Calculations on ordered W0.75Mo0.25O3 in I4mm with LDA (remark: without LO-TO splitting) yield a highest phonon wavenumber at q = 0 (without LO–TO splitting) of 1058 cm⁻¹.
Calculations on ScIn2GaO6 in R3 with GGA-PBEsol yield an electron effective mass m* of 0.27 m0.
Calculations on GeSi2O6 in C2 with rigid-ion Morse (force field) yield a volume per atom of 14 Å³ per atom.
Calculations on Mo2Nb2CN3 in I4/mmm (P = 10 GPa) with SCAN yield a D(E) averaged from about 0.2 eV below to about 0.2 eV above EF of 0.540 states/eV per atom.
With GGA-PBE, we obtain for ScInO3 in R32 (-1% biaxial strain in the (0001) plane) an electron effective mass m* of 0.35 m0.
With LDA, we obtain for OsSbSe in P2_1/c a theoretical electronic band gap of 1.2 eV.
With PBE+D3(BJ), we obtain for LuTlPI in R3m an electron effective mass m* of 0.59 m0.
With PET-OMAD-S (machine-learned potential), we obtain for SnSi5 in Imm2 (-3% biaxial strain in the (001) plane, other dimensions held) an E_strain of 22.94 meV/atom and an avg. in-plane stress (+ = tension) of -5.928 GPa.
Calculations on PdSeS in Pca2_1 ((001) plane strained biaxially by -0.75%) with LAK yield a theoretical electronic band gap of 0.0 eV. Experiment gives unstrained PdSeS (PdS2 type) a band gap of 0.65 eV.
With LDA, we obtain for a sheet of MoS2 (molybdenum disulphide) (remark: without LO-TO splitting) a highest phonon wavenumber at q = 0 (without LO–TO splitting) of 478 cm⁻¹.
Calculations on Ta2V2CN3 in P-6m2 with PET-OMAD-S (machine-learned potential) yield an E_form of -1.0 eV per atom.
Calculations on Ti2TaMoSi4 in Pmm2 with r²SCAN (remark: doubtful: it relaxed to a cell whose proportions differ from the given one's by over 8%) yield an E_form of -0.4 eV per atom.
With GGA-PBEsol, we obtain for SnGe3 in Cm (+1.5% shear strain between [001] and [100]) a mean distance to the closest neighbouring atom of 2.502 Å, a d_min(Ge–first shell) of 2.450 Å and a largest Ge–ligand distance in the first coordination shell of 2.651 Å.
With PET-OMat-S+D3(BJ) (machine-learned potential), we obtain for ZrTi3N4Cl4 in Cmm2 an isotropic shear modulus μ (Hill approximation) of 34.97 GPa and a VRH Young's modulus of 84.28 GPa.
Calculations on InAlO3 in C2/m with GGA-PBEsol yield a mean distance between the indium site and the 6 closest atoms of 2.175 Å.
Calculations on MgSnSi2O7 in C2 with r²SCAN yield an E_form of -2.7 eV per atom.